DFT results

Within SCAN, monoclinic HfSnC2 (Cm, #8) (remark: doubtful: it includes the strain energy of another functional's geometry) is found to have an E_mix (ref. SnC and HfC, both P63mc) of 210.7 meV per atom.